MoW3Pt4 (Fmm2) was studied in vdW-DF2, where its E_f equals -0.19 eV/atom. Within r2SCAN, NdRh2P2 (#129) is found to have an E_f of -1.22 eV/atom. H6InGaN2F6 (Cm) was studied in r2SCAN, where its E_f equals -1.69 eV/atom. Within LDA, Mg12Zn2InGa3 (P-6) is found to have an E_f of -0.13 eV/atom. Hf2Zr2CoRuSi4 (Cm) was studied in r2SCAN, where its E_f equals -0.91 eV/atom. Li4AgCu (#38) was studied in LDA (remark: doubtful: it includes the strain energy of another functional's geometry), where its E_f equals -0.06 eV/atom. CaMgS2 (#63) was studied in PET-OMat-S (machine-learned potential), where its E_f equals -1.72 eV/atom. Within MACE-MPA-0 (machine-learned potential), Ga3N2P (#36) is found to have an E_f of -0.29 eV/atom. ScPd3Au3 (#148) was studied in r2SCAN, where its E_f equals -0.51 eV/atom. Sr2AlGeBi (#11) was studied in WC, where its E_f equals -0.65 eV/atom. Ti6In2N (P-3m1) was studied in r2SCAN, where its E_f equals -0.66 eV/atom. Within r2SCAN, Si2C (#141) is found to have an E_f of 0.17 eV/atom. Within PBEsol, Nb2WSi4Ge2 (#5) is found to have an E_f of -0.46 eV/atom. Within PBEsol, TiIr2 (Fd-3m) is found to have an E_f of -0.36 eV/atom. chalcopyrite ZnGeAs2 was studied in LDA (remark: doubtful: it includes the strain energy of another functional's geometry), where its E_f equals -0.13 eV/atom. As measured, it has a formation enthalpy of -73.2 kJ/mol. Cu2HgGeSTe3 (#8) was studied in HSE06 (remark: doubtful: it includes the strain energy of another functional's geometry), where its E_f equals -0.25 eV/atom. Within PBEsol, Li2ZrO3 (Cmmm) is found to have an E_f of -2.83 eV/atom. In the lab, Li2ZrO3 (C2/c) shows a formation enthalpy of -1762.3 kJ/mol, or -3.0442 eV/atom (298 K). Ni2Sn3 (#167) was studied in PBEsol, where its E_f equals -0.22 eV/atom. Within AM05, LaPdPt3Al3 (#10) (remark: doubtful: it includes the strain energy of another functional's geometry) is found to have an E_f of -0.99 eV/atom. Rb3Li3ZnCd2S6 (#22) was studied in PET-MAD-S 1.6 (machine-learned potential), where its E_f equals -1.30 eV/atom. Within PBEsol, Mg3ZnLa4Sn4 (#12) (remark: doubtful: it relaxed to a cell whose proportions differ from the given one's by over 8%) is found to have an E_f of -0.61 eV/atom. Within PBEsol, Ru2CoCuAl2 (P4/mmm) is found to have an E_f of -0.23 eV/atom. Within HSE06, SnGe4C (I-4m2) (remark: doubtful: it includes the strain energy of another functional's geometry) is found to have an E_f of 0.55 eV/atom. Cu2SiS3 (#36) was studied in r2SCAN, where its E_f equals -0.57 eV/atom.